We ran r2SCAN+rVV10 shifted to the HSE06 gap on BiPbAgCl<sub>6</sub> in P-31c and found that its refractive index perpendicular to the c axis at 589 nm is 2.17 and its n (E ∥ c, λ = 589 nm) is 2.15.
We ran r2SCAN shifted to the HSE06 gap on AgK<sub>2</sub>Cl<sub>2</sub>F<sub>2</sub> in Cmce and found that its refractive index at 589 nm for light polarized along a is 2.03, its refractive index for 589 nm light polarised parallel to the b-axis is 2.52 and its n (E ∥ c, λ = 589 nm) is 2.56.
We ran r2SCAN shifted to the HSE06 gap on barium sulfate in I4<sub>1</sub>/amd and found that its refractive index perpendicular to the c axis at 589 nm is 1.69 and its n (E ∥ c, λ = 589 nm) is 1.68. Experimentally, BaSO4 (barite) has a refractive index of 1.637 (at 589 nm, one index of a birefringent crystal). Experimentally, BaSO4 (baryte, Pnma) has a refractive index of 1.648 (at 589.3 nm, birefringent).
When DyBr3 in C2/m is calculated with r2SCAN+rVV10 shifted to the HSE06 gap, the refractive index at 589 nm normal to the ab plane is 1.89, the refractive index at 589 nm for light polarized along a is 1.92 and the refractive index for 589 nm light polarised parallel to the b-axis is 1.92.
We ran r2SCAN+rVV10 shifted to the HSE06 gap on U<sub>2</sub>LiNa<sub>3</sub>Te<sub>6</sub> in C2/m and found that its refractive index at 589 nm for light polarized along a is 0.12, its refractive index for 589 nm light polarised parallel to the b-axis is 2.42 and its refractive index at 589 nm normal to the ab plane is 2.69.
We ran r2SCAN shifted to the HSE06 gap on TiPtSr<sub>2</sub>O<sub>6</sub> in I4/m and found that its refractive index perpendicular to the c axis at 589 nm is 2.48 and its n (E ∥ c, λ = 589 nm) is 2.46.
We ran r2SCAN+rVV10 shifted to the HSE06 gap on Sn<sub>3</sub>Te<sub>2</sub>Cl<sub>2</sub> in C2/m and found that its index of refraction at 589 nm for light polarized 41° from the c-axis is 3.33, its refractive index for 589 nm light polarised parallel to the b-axis is 4.14 and its index of refraction at 589 nm along a principal axis tilted 48° from a is 5.32.
When CdNa<sub>2</sub>SiO<sub>4</sub> in I-4 is calculated with r2SCAN shifted to the HSE06 gap, the refractive index perpendicular to the c axis at 589 nm is 1.65 and the n (E ∥ c, λ = 589 nm) is 1.68.